Simulation summary

When MgGaIO6 in P-31c is calculated with r2SCAN + SOC, the valence spin splitting is 0.00 meV, the valence spin splitting coefficient α is 0.00 eV Å, the conduction spin splitting is 0.00 meV and the conduction spin splitting coefficient α is 0.00 eV Å.
We ran r2SCAN + SOC on C15H16ClN3O4 in P-1 and found that its valence spin splitting is 0.00 meV, its valence spin splitting coefficient α is 0.00 eV Å, its conduction spin splitting is 0.00 meV and its conduction spin splitting coefficient α is 0.00 eV Å.
We ran r2SCAN+rVV10 on RbLiI2Br6 in P1 and found that its states at Fermi level with spin-orbit coupling is 0.11 per eV per atom.
When monoclinic HfPuNa2S4 in P2/m, No. 10 is calculated with r²SCAN, the states at Fermi level with spin-orbit coupling is 0.68 per eV per atom.
When monoclinic RbCdS3C3N3 in P2_1/c, No. 14 is calculated with r2SCAN + SOC, the valence spin splitting is 0.00 meV, the valence spin splitting coefficient α is 0.00 eV Å, the conduction spin splitting is 0.00 meV and the conduction spin splitting coefficient α is 0.00 eV Å.
We ran r²SCAN on monoclinic lithium gadolinium borate in P2_1/c, No. 14 and found that its field gradient Vzz (Gd) is 9.14 ×10²¹ V/m², its field gradient's asymmetry (Gd) is 0.31, its quadrupole coupling size (Gd) is 281 MHz and its highest NQR line (Gd) is 142 MHz.
We ran r2SCAN+rVV10 on Sr3AuN in Pm-3m and found that its interband ε2 (0.5 eV) is 66, its interband ε2 (0.75 eV) is 19, its interband ε2 (1 eV) is 8.3, its interband ε2 (1.25 eV) is 5.6, its interband ε2 (1.5 eV) is 3.3 and its interband ε2 (2 eV) is 3.6.
We ran r2SCAN+rVV10 shifted to the HSE06 gap on monoclinic tin(II) phosphite in Cc, No. 9 and found that its onset of direct absorption at 1 per μm is 4.67 eV, its theoretical onset above band gap is 0.26 eV, its onset of direct absorption at 10 per μm is 5.02 eV, its direct absorption at 589 nm is 0.00 per μm and its efficiency of an ideal solar cell 0.5 μm thick by direct absorption is 0.0 %.
We ran r2SCAN+U+rVV10 on NiSb2F8·6H2O in P21/c and found that its sizes of spin moments (with spin-orbit coupling, Ni) is 1.74 μB and its net spin moment (with spin-orbit coupling) is 2.00 μB per formula unit.
We ran r²SCAN on CrRu2Ir in P4/mmm and found that its mean Bader basin volume (Cr) is 9.3 Å³, its mean Bader basin volume (Ru) is 14.2 Å³ and its mean Bader basin volume (Ir) is 16.8 Å³.
When monoclinic V3PuCs2F12 in C2/m, No. 12 is calculated with r2SCAN+U, the nearest neighbours (V–F) is 1.99 Å, the nearest neighbours (Pu–F) is 2.27 Å and the nearest neighbours (Cs–F) is 3.08 Å.
We ran HSE on tetragonal SnCs4S4 in P4_2/nmc, No. 137 and found that its theoretical least direct gap is 3.51 eV, its theoretical band gap with spin-orbit coupling is 3.47 eV and its theoretical least direct gap with spin-orbit coupling is 3.47 eV.